DFT results

Mo (molybdenum) (Im-3m), cleavage along a (100) plane doped with Ge at Mo sites, 2.52 Ge per nm² or 1 per 4 primitive cells of the plane, neutral cell, cut between atomic planes 1.58 Å apart by PBEsol on rescaled r²SCAN geometries (remark: not checked against measurements; may be of another magnetic state) -> relaxed cleavage energy (sum over both faces) 6.28 J/m^2